Computed values

## hexagonal NbSiC$_2$ (space group P6$_3$mc, No. 186), point defect Si$_\text{Nb}^{0}$, 32 atoms per supercell, pure elements as reference
PET-OMat-S (machine-learned potential) results
defect formation energy: -0.11 eV

## orthorhombic W$_3$Ge$_2$Si$_4$ (space group Fmm2, No. 42), point defect Vac$_\text{Ge}^{0}$, 27 atoms per supercell, pure elements as reference
DFT-PBE results
defect formation energy: 1.76 eV

## spinel silicon nitride, point defect Vac$_\text{Si}^{0}$ (4-fold site), 28-atom host supercell, Si-rich regime
revPBE results
remark: doubtful: it includes the strain energy of another functional's geometry
defect formation energy: 8.92 eV

## monoclinic SnGe$_4$SeTe$_4$ (space group Cm, No. 8), point defect Sn$_\text{Ge}^{0}$ (site 2 of 4), 30 atoms per supercell, pure elements as reference
DFT (r2SCAN) results
remark: doubtful: it includes the strain energy of another functional's geometry
defect formation energy: -0.31 eV

## cubic ZnAl$_2$S$_4$ (zinc thioaluminate) (space group Fd$\bar{3}$m, No. 227), point defect Vac$_\text{Zn}^{0}$, 28 atoms per supercell, pure elements as reference
DFT (LDA) results
remark: doubtful
defect formation energy: 3.89 eV

## ZrSi4GeN8 (space group I-4), neutral N vacancy (next to 2 Si), 28-atom cell, from the pure elements
SevenNet-l3i5 (machine-learned potential) results
defect formation energy: 3.62 eV

## cubic Sn (tin) (space group Fm$\bar{3}$m, No. 225), point defect H$_\text{i}^{0}$, 27 atoms per supercell, pure elements as reference
DFT (LDA) results
remark: doubtful: it includes the strain energy of another functional's geometry
defect formation energy: 0.37 eV

## TiIrSi2 (space group P21/m), neutral Ti vacancy, 32-atom cell, from the pure elements
DFT-PBEsol results
defect formation energy: 1.35 eV

## hexagonal close-packed aluminum, point defect Vac$_\text{Al}^{0}$, 36-atom supercell at -2.4% equibiaxial strain parallel to (0001), pure elements as reservoirs
SevenNet-0 (machine-learned potential) results
defect formation energy: 0.57 eV
experiment: Al (fcc, Fm-3m): vacancy formation energy = 0.68 eV (muon trapping)

## monoclinic Zn$_2$SeTe (space group Cm, No. 8), point defect Se$_\text{Te}^{0}$, 32-atom supercell at -1.5% equibiaxial strain parallel to (11$\bar{2}$0), pure elements as reservoirs
r2SCAN+rVV10 results
remark: doubtful: it includes the strain energy of another functional's geometry
defect formation energy: -0.77 eV

## Nb (space group Im-3m), neutral Nb vacancy, 32-atom cell, from the pure elements
PET-MAD-S 1.6 (machine-learned potential) results
defect formation energy: 2.63 eV
experiment: Nb (bcc, Im-3m): vacancy formation energy = 2.65 eV

## chalcopyrite silver gallium sulfide, point defect Vac$_\text{Ag}^{0}$, 32 atoms per supercell, pure elements as reference
DFT-PBE results
defect formation energy: 1.01 eV

## ReMoS$_4$, point defect Vac$_\text{S}^{0}$ (next to 2 Mo and 1 Re) in a sheet, 36 atoms per supercell, pure elements as reference
DFT (LDA) results
defect formation energy: 1.51 eV

## CdZn2In2O6 (space group R3m), neutral Zn-on-In antisite (5-fold site), 44-atom cell, from the pure elements
optB88-vdW results
remark: doubtful: it includes the strain energy of another functional's geometry
defect formation energy: 1.09 eV

## tetragonal NaLuSSe (space group I4$_1$md, No. 109), point defect Na$_\text{Lu}^{0}$, 32 atoms per supercell, pure elements as reference
MACE-MPA-0 (machine-learned potential) results
defect formation energy: 3.38 eV

## hexagonal BP (boron phosphide) (space group P6$_3$/mmc, No. 194), point defect Vac$_\text{P}^{0}$, 48-atom host supercell, P-rich regime
DFT (LDA) results
remark: doubtful: it includes the strain energy of another functional's geometry
defect formation energy: 6.70 eV